First-principles data

We ran r²SCAN on MnO2 (Pbcn) and found that its volumetric mass density is 5.33 g/cm3, its decomposition energy (negative if stable) is 15 meV atom⁻¹ and its energy of cohesion is 4.96 eV/atom. Experimentally, MnO2 (phase not stated) has a density of 5 g/cm³ (298 K). Experimentally, MnO2 (tetragonal, P42/mnm) has a cohesive energy of 4.4716 eV per atom (0 K). We ran PBE on GdBaAgTe₃ (#63) and found that its volumetric mass density is 6.53 g/cm3 and its energy of cohesion is 3.85 eV/atom. We ran PBE on hexagonal NiSe (P63/mmc) and found that its volumetric mass density is 7.38 g/cm3, its energy of cohesion is 3.92 eV/atom and its DOS(EF) is 0.67 per eV per atom. In experiments on it, the density is 7.2 g/cm³ (hexagonal, 298 K). In experiments on NiSe (phase not stated), the cohesive energy is 728 kJ/mol (heats of formation). When AgRbF₃ (#221) is calculated with r²SCAN, the volumetric mass density is 5.05 g/cm3, the decomposition energy (negative if stable) is -31 meV atom⁻¹, the energy of cohesion is 3.32 eV/atom and the DOS(EF) is 0.28 per eV per atom. We ran r²SCAN+U on V₃Fe₇O₁₆ (#8) and found that its volumetric mass density is 4.76 g/cm3 and its decomposition energy (negative if stable) is 68 meV atom⁻¹. We ran PBE on AlBe₄YO₇ (#216) and found that its volumetric mass density is 4.07 g/cm3, its decomposition energy (negative if stable) is 61 meV atom⁻¹ and its energy of cohesion is 6.31 eV/atom. When anticotunnite Cs₂S is calculated with r²SCAN+rVV10, the volumetric mass density is 4.23 g/cm3, the decomposition energy (negative if stable) is -170 meV atom⁻¹ and the energy of cohesion is 2.82 eV/atom. As measured, it has a density of 4.15 g/cm³ (pycnometric) and a cohesive energy of 2.74 eV per atom (heats of formation). We ran r²SCAN on AcSiO2N (Cmc21) and found that its volumetric mass density is 6.89 g/cm3 and its energy of cohesion is 6.48 eV/atom.